First-principles data

| compound | space group | case | method | remark | result |
|---|---|---|---|---|---|
| PdAl2 | Fm-3m | Ru substituting for Pd, 1 in 16 | HSE06 | doubtful: it includes the strain energy of another functional's geometry | substitution energy 1.10 eV |
| Ti6CuGa2 | P-62m | - | HSE12 | - | DOS within ~0.4 eV of E$_{F}$ 0.611 states/eV per atom |
| RuAg2O5 | I4mm | - | rev-vdW-DF2 | - | mean atomic volume 15.0 Å3/atom |
| monoclinic Cd$_{3}$Zn$_{5}$S$_{5}$Se$_{3}$ | Pm | phosphorus atom occupying a selenium lattice site (next to 3 Cd and 1 Zn), 1 out of 6 | DD-RSH-CAM | - | theoretical electronic gap between occupied and empty levels 0.000 eV |